Computed values

compound & symmetry & system & functional & remark & result \\
\hline
Co diffusion along the Σ27 (115)[1-10] symmetric tilt grain boundary in fcc Cu & - & - & DFT-PBEsol & the same calculation in r2SCAN missed its lab check & segregation energy referenced to the solute's lowest-energy site in bulk Cu (negative values favor segregation) 0.05 eV \\
α-quartz SiO2(0001) with 9.7 geminal silanols per nm² & - & C atom (in C12H33HfN4; bonded to 3 H and N; 2.3 Å above the adsorbate-free surface's top heavy atom; one of 2 alike) of reacted Hf(NEtMe)4 (turned into C12H33HfN4 (with H from the slab, on O)), coverage 0.70 per nm² & HSE06 ΔSCF on r2SCAN+rVV10 geometries & not checked against measurements; other products may be lower & core-level C 1s binding-energy shift relative to C bonded to 3 H and N in gaseous Hf(NEtMe)4, a mean over 4 such atoms 0.04 eV \\
wurtzite AlN & P6₃mc, No. 186 & Zn-Ca pair (Zn_Al–Ca_Al), charge -1, spin 1/2, about Cs symmetry, nucleus: Ca with 5 N at 2.18 to 2.89 Å, part of the defect, 2.19 Å from the atom with the most spin & PBEsol on HSE06 geometries & - & ⁴³Ca nuclear quadrupole coupling constant -1.80 MHz; local spin population from Voronoi analysis 0.039 electrons \\
reaction Ru(Me-amd)2* + O* → Ru(CH3NC(CH3)NCH2)(Me-amd)* + OH* on Ru(10-15) & - & Me-amd: N,N'-dimethylacetamidinate & r2SCAN+rVV10//rev-vdW-DF2 & this method puts whole depositions too far uphill & Δ_rE for separately adsorbed species 0.09 eV \\
Ge dangling bond back-bonded to three Si atoms near the SiO₂/relaxed Si₀.₇₅Ge₀.₂₅(001) interface & - & 0.5 Å into the Si0.75Ge0.25 from interface 2, total charge 0, reaction: Ge• + H2O → Ge-OH + H & RPBE & one path at one site in one model; the released atom ends up bonded, not free; the reactants have a lower arrangement; not checked against measurements & formation energy of the initial state from the neutral dangling bond and gas-phase H₂O 0.50 eV \\
MgO & Fm-3m & Li on Mg's site next to N on O's site, charge +3, Cs symmetry, local vibrational mode: the highest of 3 & DFT-r2SCAN & its lab check passed, but had no case like this & harmonic ¹⁴N → ¹⁵N isotope shift for the defect N atom -20.1 1/cm \\
Sn substituting for In, with F added, near the a-HfO₂/a-In₂O₃ interface & - & 3.0 Å into the a-In₂O₃ from interface 1 & DFT-HSE06 & one site in one model & total spin magnetization in charge state +1 1 Bohr magnetons; Hirshfeld spin on the main spin-bearing atom, O, q = +1 0.58 Bohr magnetons \\
SiCl₃* → SiCl₂* + Cl* on δ-Ni₂Si(100) (b < a < c), Ni-terminated, 13.4 Si nm⁻² precoverage & - & slab cell with a surface area of 1.05 nm² & rev-vdW-DF2 & not checked against measurements; the surface itself rearranges; the layer rearranges into a higher form than its reference, and a lower one may exist & Δ_rE for separately adsorbed species -0.69 eV \\